Simulation summary

1. surface reaction CH₃CH₂OH* → CH₃CHOH* + H* over Ru(0001) in the presence of 2.5 adsorbed acac groups per nm², 1.59 nm² cell, acac: acetylacetonate: harmonic transition-state theory on optB88-vdW//rev-vdW-DF2 (remark: the same calculation in rev-vdW-DF2 missed its lab check on clean surfaces' barriers; any barrier to entering the layer is left out) log10(sr) at 300 °C, with sr the reactive sticking coefficient without blocking by the layer -3.5
2. the reaction H2O* → OH* + H* on Mo(321) precovered with 1.2 PhEt per nm², 1.67 nm² cell, PhEt: ethylbenzene: harmonic transition-state theory on RPBE//rev-vdW-DF2 (remark: any barrier to entering the layer is left out) log10(sr) at 300 °C, with sr the reactive sticking coefficient without blocking by the layer -4.4